First-principles data

formula & case & theory & remark & log₁₀ of the uptake selectivity ratio, Mo(110) over hydroxylated Si$_{3}$N$_{4}$, at 400 °C & log₁₀ of the uptake selectivity ratio, Mo(110) over hydroxylated Si$_{3}$N$_{4}$, at 550 °C \\
\hline
Mo(110) (bare) versus β-phase Si$_{3}$N$_{4}$(0001) terminated by OH at 6.0 per nm² and NH at 6.0 per nm² & initial uptake of MoCl5 with no inhibitor, precursor partial pressure 10 Pa & transition-state theory on optB88-vdW//r2SCAN+rVV10 (no better than guessing on published processes) & r2SCAN+rVV10 missed its lab check on sticking probabilities; first steps on ideal surfaces, not a film's selectivity; the slab has a lower form; this approach missed its lab check on selectivity; uptake on Mo(110) may be too high; uptake on hydroxylated Si3N4 may be too high & 4.2 & 4.2 \\